First-principles data

[r2SCAN meta-GGA] AgCu₂O₄ in #15, Pt(Cu) center, 1 out of 8: average DOS within approximately ±0.4 eV of the Fermi level = 0.351 states/eV per atom